IrRu2 [#71], (100)-oriented surface, slab thickness = 6.8 Å by RPBE (remark: doubtful: it includes the strain energy of another functional's geometry) -> surface formation energy 2.90 J/m^2
CdMnPI [#156], (11-20)-oriented surface, slab thickness = 7.8 Å by PBE (remark: doubtful: the cells may differ in a second way, such as a distortion that only some of them made, so their differences needn't come from the stated change) -> surface formation energy -0.10 J/m^2
NbTaN2 [#187], (11-20)-oriented surface, slab thickness = 7.4 Å by PBEsol -> surface formation energy 2.91 J/m^2
AlGaP2 [#160], (11-20)-oriented surface, slab thickness = 11.7 Å by PBE -> surface formation energy 0.83 J/m^2
anatase hafnium oxide, (001)-oriented surface, slab thickness = 5.3 Å by PW91 (remark: doubtful: it includes the strain energy of another functional's geometry) -> surface formation energy 1.27 J/m^2
LiNa3I4 [#166], (10-10)-oriented surface, slab thickness = 5.2 Å by r2SCAN (remark: doubtful: it includes the strain energy of another functional's geometry) -> surface formation energy 0.21 J/m^2
ZnAgLaAs2 [#156], (11-20)-oriented surface, slab thickness = 4.3 Å by PBEsol -> surface formation energy 0.71 J/m^2
AgAl [P-6m2], (11-20) surface, 7.4 Å film by PBE -> surface formation energy 0.82 J/m^2
GeSiO4 [Cmmm], (010) surface, 12.3 Å film by PBEsol -> surface formation energy 1.14 J/m^2
silver selenide [#19], (100)-oriented surface, slab thickness = 4.5 Å by revPBE (remark: doubtful: it includes the strain energy of another functional's geometry) -> surface formation energy 0.08 J/m^2
rocksalt lead sulfide, (001)-oriented surface, slab thickness = 11.7 Å by MACE-MPA-0 (machine-learned potential) -> surface formation energy 0.14 J/m^2
T′-lanthanum cuprate, (100)-oriented surface, slab thickness = 7.9 Å by optB88-vdW (remark: doubtful: it includes the strain energy of another functional's geometry) -> surface formation energy 1.23 J/m^2
MoVN2 [#194], (11-20)-oriented surface, slab thickness = 5.6 Å by PBE (remark: doubtful: it includes the strain energy of another functional's geometry) -> surface formation energy 2.62 J/m^2
ZnK4P2 [#166], (11-20)-oriented surface, slab thickness = 11.2 Å by r2SCAN -> surface formation energy 0.33 J/m^2
GaAlAs2 [#8], (010)-oriented surface, slab thickness = 11.9 Å by MACE-MPA-0+D3(BJ) (machine-learned potential) -> surface formation energy 0.80 J/m^2
Al4NiRu [#166], (11-20)-oriented surface, slab thickness = 6.1 Å by PBEsol -> surface formation energy 1.58 J/m^2
CoWP [Pnma], (010) surface, 5.6 Å film by PBE -> surface formation energy 2.44 J/m^2
Fe2Mn [#164], (0001)-oriented surface, slab thickness = 7.3 Å by PBE (remark: doubtful) -> surface formation energy 2.70 J/m^2
InAl5N6 [#12], (010)-oriented surface, slab thickness = 4.4 Å by PET-OMat-S (machine-learned potential) -> surface formation energy 3.30 J/m^2
hcp aluminum [#194], (11-20)-oriented surface, slab thickness = 5.7 Å by LDA -> surface formation energy 1.06 J/m^2 [expt.: Al (Fm-3m): mean surface energy 0.98 J/m²]
Co5Ru [#10], (001)-oriented surface, slab thickness = 6.2 Å by PBE -> surface formation energy 2.25 J/m^2
B1 zinc oxide, (001)-oriented surface, slab thickness = 4.3 Å by PBE (remark: doubtful: it includes the strain energy of another functional's geometry) -> surface formation energy 0.51 J/m^2
AlRe2B2 [#65], (110)-oriented surface, slab thickness = 8.8 Å by PBEsol -> surface formation energy 3.11 J/m^2
AlInSb2 [#156], (11-20)-oriented surface, slab thickness = 4.5 Å by PET-OMat-S (machine-learned potential) -> surface formation energy 0.34 J/m^2